Computed values

- hexagonal CdAl<sub>3</sub> [P-6m2]: r2SCAN G<sub>Hill</sub> 27.52 GPa, Hill-averaged Young's modulus 73.86 GPa, elastic tensor component C<sub>11</sub> 113.9 GPa, elastic tensor component C<sub>12</sub> 60.70 GPa, elastic tensor component C<sub>13</sub> 60.83 GPa, elastic tensor component C<sub>33</sub> 107.9 GPa
- rhombohedral CdZnTe<sub>2</sub> [R3m]: PBEsol G<sub>Hill</sub> 17.82 GPa, Hill-averaged Young's modulus 47.21 GPa, elastic tensor component C<sub>11</sub> 71.17 GPa, elastic tensor component C<sub>12</sub> 31.78 GPa, elastic tensor component C<sub>13</sub> 29.34 GPa
- hexagonal HfWN<sub>2</sub> [P-6m2]: PET-OMat-S (machine-learned potential) G<sub>Hill</sub> 140.4 GPa, Hill-averaged Young's modulus 366.1 GPa, elastic tensor component C<sub>11</sub> 479.1 GPa, elastic tensor component C<sub>12</sub> 188.0 GPa, elastic tensor component C<sub>13</sub> 245.0 GPa, elastic tensor component C<sub>33</sub> 489.8 GPa
- ZrWMo2N4 [P2/m]: PET-MAD-S 1.6 (machine-learned potential) G<sub>Hill</sub> 173.9 GPa, Hill-averaged Young's modulus 434.5 GPa, Poisson's ratio (Voigt–Reuss–Hill average) 0.249, polycrystalline longitudinal elastic wave velocity v<sub>l</sub> 7.121 km s⁻¹, polycrystalline transverse sound velocity 4.116 km s⁻¹, Debye temperature from elastic constants 619.8 K